{"formula": "V3CP", "sg": "Cmcm", "xc": "r2SCAN meta-GGA", "distance from vanadium to the furthest atom in its first coordination sphere [Å]": 2.071}